Calculated properties

PtAl5 (I4/mcm), substitutional gold impurity at the platinum site (Au_Pt), substitution level 1/4
functional: MS1
substitution energy: 1.77 eV

Ca8Mg2Rh(001) slab (C2/m), film thickness 6.7 Å
functional: GGA-PBEsol
surface energy per unit area: 0.54 J m-2

YSO (Cmce)
functional: r²SCAN
remark: doubtful
effective mass of electrons: 0.54 m_0

NbMoWSe6 (Cm)
functional: rVV10
mean atomic volume: 21.7 Å^3/atom

TaWS3Se (Cm), isolated sheet, 2-layer-thick film
functional: rVV10
DOS near E_F (about ±0.2 eV): 0.522 states/eV per atom

TiVO3 (R32), neutral missing oxygen atom (Va_O) (site 2 of 2), 40-atom simulation cell
functional: LDA
total spin moment m_s of the cell: 0.000 Bohr magnetons
largest single-site spin moment (m_max): 2.216 Bohr magnetons

gurimite (Ba3V2O8), substitutional phosphorus impurity at the oxygen site (P_O) (5-fold site), dopant: P, 12.5%
functional: r2SCAN0
remark: doubtful
calculated largest energy gap near the Fermi level: 2.106 eV
expt.: undoped Ba3V2O8 (rhombohedral, R-3m): optical gap 4.0 eV (fundamental absorption boundary, optical absorption)

Rh2NiAl (P4/mmm), neutral nickel on the aluminum site (Ni_Al), 32-atom simulation cell
functional: r²SCAN
DOS near E_F (about ±0.4 eV): 0.777 states/eV per atom
electron spin polarization in an energy window around E_F: -28.22 %
total spin moment m_s of the cell: 16.11 Bohr magnetons
largest single-site spin moment (m_max): 1.058 Bohr magnetons

Co2PtAl4 (C2/m)
functional: GAM
remark: doubtful: it includes the strain energy of another functional's geometry
excess enthalpy over a mechanical mixture of R-3m Pt3Al4 and R-3m Co3Al4: -24.71 meV per atom

La2AgP2O (C2/m)
functional: r²SCAN
mean atomic volume: 21.2 Å^3/atom

Au2AgIn2Sn (P-4m2), substitutional palladium impurity at the tin site (Pd_Sn), substitution level 1/4
functional: r²SCAN
a: 4.516 Å
unit-cell parameter c: 6.642 Å
avg. dopant–NN distance (10 neighbors): 3.015 Å
relative change in mean atomic volume: -2.532 %

EuAg5 (P6/mmm), substitutional hafnium impurity at the europium site (Hf_Eu), substitution level 1/6
functional: GGA-PBEsol
DOS near E_F (about ±0.4 eV): 1.327 states/eV per atom
electron spin polarization in an energy window around E_F: 66.64 %
total spin moment m_s of the cell: 36.24 Bohr magnetons
largest single-site spin moment (m_max): 6.873 Bohr magnetons

In3Ga2Al2As7 (P1), neutral arsenic on the aluminum site (As_Al) (site 1 of 2), 28-atom simulation cell, with respect to the elemental phases
functional: r2SCAN+rVV10
E_form: 2.65 eV

ZrTa3C4 (I4/mmm), neutral missing tantalum atom (v_Ta) (site 2 of 2), 32-atom simulation cell, with respect to the elemental phases
functional: GGA-PBEsol
E_form: 5.29 eV

Cu3Au-type MnNi3, substitutional molybdenum impurity at the manganese site (Mo_Mn), substitution level 1/8
functional: r²SCAN
substitution energy: 0.82 eV

SrCuBiS3 (P2_1/m)
functional: r²SCAN
remark: doubtful
effective mass of electrons: 0.51 m_0

AlPd11Sn4 (Amm2), close dopant pair
functional: SevenNet-l3i5 (machine-learned potential)
E_int of the pair (< 0 for attraction): 0.226 eV

TiTa2Nb3C3 (R3), neutral missing tantalum atom (v_Ta) (site 2 of 2), 36-atom simulation cell
functional: HSE06
DOS near E_F (about ±0.4 eV): 0.414 states/eV per atom

NiAl2O4 (Fd-3m)
functional: AM05
remark: doubtful: the cells may differ in a second way, such as a distortion that only some of them made, so their differences needn't come from the stated change
DOS near E_F (about ±0.4 eV): 0.447 states/eV per atom

half-Heusler HfPtPb(110) slab, film thickness 4.5 Å
functional: vdW-DF-C09
remark: doubtful: it includes the strain energy of another functional's geometry
surface energy per unit area: 1.63 J m-2

YGaAl2 (P4/mmm), neutral missing aluminum atom (v_Al), 32-atom simulation cell, with respect to the elemental phases
functional: HSE06
remark: doubtful: it includes the strain energy of another functional's geometry
E_form: 0.94 eV

Y2CdSe4 (I4_1/amd)
functional: N12
calculated largest energy gap near the Fermi level: 0.562 eV
calculated HOMO-LUMO gap: 0.562 eV

Ca5Au2(001) slab (C2/c), film thickness 7.6 Å
functional: TASK
work function Φ: 2.35 eV

LaSbO4(001) slab (I4_1/a), film thickness 8.7 Å
functional: GGA-PBEsol
surface energy per unit area: 0.82 J m-2

Zr2PdS4 (I41/amd), neutral Zr-on-Pd antisite, 28-atom cell, from the pure elements
functional: PET-OMat-S+D3(BJ) (machine-learned potential)
E_form: -0.99 eV

Ga2SbBi (P-4m2)
functional: HSE06
calculated HOMO-LUMO gap: 0.000 eV

Ta2Nb5(10-11) slab (R-3m), film thickness 7.9 Å
functional: HSE06
calculated energy gap: 0.00 eV

PdNi5(10-10) slab (P-3m1), film thickness 8.8 Å
functional: MEAM (force field)
surface energy per unit area: 1.73 J m-2

B11 TiAg (P4/nmm), substitutional tungsten impurity at the titanium site (W_Ti), substitution level 1/16
functional: optB88-vdW
DOS near E_F (about ±0.4 eV): 0.701 states/eV per atom

LaPd2Al3 (P6/mmm), neutral Al vacancy, 36-atom cell, from the pure elements
functional: MACE-MPA-0 (machine-learned potential)
E_form: 1.73 eV

CaSc2O4 (Cmcm), substitutional indium impurity at the calcium site (In_Ca), substitution level 1/6
functional: r²SCAN
a: 3.096 Å
lattice constant b: 10.26 Å
unit-cell parameter c: 10.35 Å
avg. dopant–NN distance (6 neighbors): 2.281 Å
relative change in mean atomic volume: -0.799 %

BeAg2SiSe4 (I-4), substitutional bromine impurity at the selenium site (Br_Se), substitution level 1/16
functional: GGA-PBEsol
calculated HOMO-LUMO gap: 0.158 eV